Computed values

Q: What does PBEsol give for the band of the bend of NH bonded to three Al (the 2nd highest in wavenumber of 3 such; one mode per cell) at the reacting site after the step N-H* + N-Hf(NH2)3* → (N)2Hf(NH2)2* + NH3 (earlier: HfCl4 binds at N-H and loses Cl as HCl, then NH3 replaces the grafted group's Cl with NH2, releasing HCl (three times)) on saturated AlN(10-10) with one Al–NH2 bond per topmost Al and one N–H bond per topmost N (0.9 nm² surface cell) (remark: the product may have lower forms)?
A: The harmonic wavenumber is 991 cm^-1.

Q: What does RPBE at r2SCAN's lattice give for beryllium substituting for gallium adjacent to iron substituting for gallium in monoclinic Ga2O3 (charge 0, at a 6-fold site of Ga and a 4-fold site of Ga, C1 symmetry, local vibrational mode: the highest of 2) (remark: its lab check passed, but had no case like this)?
A: The harmonic wavenumber is 871 cm^-1.